First-principles data

compound; space group; theory; computed band gap [eV]
orthorhombic Hf1 N2 Sn3 Zr4; Fmmm; HISS; 0.00